Calculated properties

hexagonal La₂O₃(0001) hydroxylated to 10.0 OH/nm², reaction O-H* + Zr(NEtMe)4 → O-Zr(NEtMe)3* + HNEtMe (first ligand exchange), 1.20 nm² slab cell | rev-vdW-DF2//r²SCAN+rVV10 (remark: not checked against measurements; includes a rearrangement after desorption) | desorption energy of the gas-phase product -0.28 eV
bare monoclinic WO3(001), etch step *OH + *OH → *O + H2O(g) (H2O forming from OH and a neighbouring OH; once the site has reacted with 2 HBr), 1.08 nm² cell | HSE06-D3(BJ)//r²SCAN+rVV10 (remark: not checked against measurements) | desorption energy of the volatile product 0.63 eV
fluorinated β-Ga₂O₃(010) with 11.6 F/nm², ligand transfer F* + Si(CH3)3(NMe2) → NMe2* + SiF(CH3)3, which hands NMe2 to a top Ga atom (originally bonded to 3 F and 2 O), lateral cell area of 1.37 nm² | rev-vdW-DF2//r²SCAN+rVV10 (remark: not checked against measurements; includes a rearrangement after desorption; the surface is metastable, as it has a lower form) | desorption energy of the volatile product -0.61 eV
silanol-terminated SiO₂(101) in the α-cristobalite structure, αOH = 4.9 OH/nm² (single silanols only), reaction O-Ni(dmap)* + H2O → O-Ni(OH)* + Hdmap (co-reactant's ligand exchange; following O-H* + Ni(dmap)2 → O-Ni(dmap)* + Hdmap; the grafted Ni is bonded to one O of the surface; dmap = 1-dimethylamino-2-propoxo), 1.63 nm² slab cell | rev-vdW-DF2//r²SCAN+rVV10 (remark: not checked against measurements; the reference surface isn't in its lowest form; the reference surface relaxed to a lower form) | desorption energy of the gas-phase product 1.26 eV
β-phase Si₃N₄(0001) at coverages of 6.0 NH₂ nm⁻² and 6.0 NH nm⁻², reaction N-H* + TiCp(NMe2)3 → N-Ti(C5H5)(NMe2)2* + HNMe2 (first ligand exchange), periodic cell with a 1.50 nm² cross section | RPBE//r²SCAN+rVV10 (remark: not checked against measurements; includes a rearrangement after desorption) | E_des of the gas-phase product -1.76 eV
bare (11̄02) surface of α-Al₂O₃, etch step *Al + *OH + HCl(g) → *Al-Cl + H2O(g) (HCl turning OH into H2O; once the site has reacted with 1 HCl), periodic slab with a lateral area of 1.22 nm² | rev-vdW-DF2//r²SCAN+rVV10 (remark: not checked against measurements; includes a rearrangement after desorption) | desorption energy E_des of the volatile product 1.24 eV
fluorine-terminated m-HfO₂(1̄11) with a F surface density of 18.3 nm⁻², etch step *HfF4 + *O + HF(g) + HF(g) → *HfF4-F + *O-H + HF(g) (HF splitting its H-F bond over HfF4 and O, with a second HF as the proton's relay), starting geometry around one Hf atom: Hf-O bonds of 1.96, 1.98, 2.22 Å, Hf-F bonds of 2.01, 2.05, 2.14, 2.34 Å, in a cell of 1.31 nm² | HSE06-D3(BJ)//r²SCAN+rVV10 (remark: not checked against measurements; a better way to the gas may need less; the product is barely a minimum; the surface is metastable, as it has a lower form) | desorption energy of the volatile product 0.42 eV
Ta(110) with 0.8 Br per nm² on its terrace, etch step *Ta + *Br → TaBr(g) (the Ta is an adatom, and takes Br from the terrace), 1.23 nm² cell | r²SCAN+rVV10 (remark: not checked against measurements; the open-shell product is less sure; the product is barely a minimum) | desorption energy of the volatile product 6.90 eV